Computed values

rock-salt TlBr in Fm-3m was studied in HSE (remark: without LO-TO splitting), where its highest zone-center phonon equals 47 cm-1. Experiment gives TlBr (Pm-3m) a zone-centre TO phonon of 43 cm⁻¹ (table mostly at 300 K).
Within GW (G0W0 from HSE06), ScInN2 in R3m, No. 160 (-0.75% strain applied along the [0001] axis) is found to have a calculated smallest direct gap of 2.493 eV.
Within GGA-PBEsol, Zr3Cu2AuAl3 in P-62m is found to have a formation energy of -0.5 eV/atom.
Within r²SCAN, Mg2PbS3 in P-3m1, No. 164 (-1% biaxial strain parallel to (0001)) (remark: without LO-TO splitting) is found to have a highest zone-center phonon of 358 cm-1.
ZnN6 in C2, No. 5 was studied in r²SCAN, where its volume equals 14 Å³/atom.
MgAgZn2 in P4/mmm, No. 123 (cell parameters taken from MgPdZn2) was studied in r²SCAN, where its mean distance to the nearest neighbour equals 2.712 Å and its mean distance from the Ag site to its 12 nearest neighbours equals 2.766 Å.
Li2GaBS4 in I-4, No. 82 was studied in SCAN+rVV10 (remark: doubtful: it includes the strain energy of another functional's geometry), where its formation energy equals -1.1 eV/atom.
HfAg5 in P4/mmm, No. 123 was studied in vdW-DF3-opt1, where its formation energy equals 0.0 eV/atom.
BaCdOSe in P63mc (+0.75% biaxial strain in the (0001) plane) was studied in r2SCAN+D4, where its lowest optical phonon at the zone centre (negative if imaginary) equals 43.43 cm⁻¹, its mean electronic relative permittivity equals 4.965, its long-wavelength refractive index (mean over directions) equals 2.228 and its birefringence (extraordinary less ordinary index) equals -0.224.
Within PBEsol+DMFT, TiNiAl4 in Amm2, No. 38 is found to have a calculated band gap of 0.0 eV.
Zn8SeTe7 in P3m1, No. 156 (-3% (10-10) biaxial strain, out-of-plane dimension fixed) was studied in HSE (remark: without LO-TO splitting), where its highest zone-center phonon equals 241 cm-1.
Ga3AlN3As in Pm (+2.4% biaxial strain in the (001) plane) was studied in mBEEF, where its calculated band gap equals 0.0 eV.
Within PBEsol+D3(BJ), MgI2 in R-3m, No. 166 is found to have a formation energy of -1.5 eV/atom. When MgI2 (P-3m1) is measured, the formation enthalpy is -86 kcal/mol (298 K).
AgMn2GaTe4 in I-42m, No. 121 was studied in HSE (remark: not the ground state), where its largest spin moment on one atom equals 4.658 μB.
LaZnSi in Imma was studied in MACE-MPA-0 (machine-learned potential), where its lowest optical phonon at the zone centre (negative if imaginary) equals 80.26 cm⁻¹.
Within MACE-MPA-0 (machine-learned potential), Hg4STe3 in P3m1, No. 156 is found to have a formation energy of -0.2 eV/atom.